First-principles data

Compound & System & Theory & Remark & Result \\
\hline
SiH$_{3}$(NiPr$_{2}$) on θ = 0.25 ML O (fcc hollows, 2×2) on Ir(111) & molecular adsorbate, areal density 0.98 nm⁻² & r2SCAN+rVV10 & at best metastable, as a reacted form is lower in r2SCAN+rVV10 & minimum H-Ir distance between adsorbate H and surface Ir 2.17 angstrom; largest change in C–H bond distance upon adsorption 0.028 angstrom; largest change in Si–H bond distance upon adsorption -0.012 angstrom; largest change in Si–N bond distance upon adsorption 0.010 angstrom \\
SiH$_{4}$ adsorbed on the clean IrO$_{2}$(110) surface & molecular adsorbate, areal density 0.83 nm⁻² & vdW-DF2 & the thin slab distorts; at best metastable, as a reacted form is lower in r2SCAN+rVV10 & minimum H-Ir distance between adsorbate H and surface Ir 1.75 angstrom \\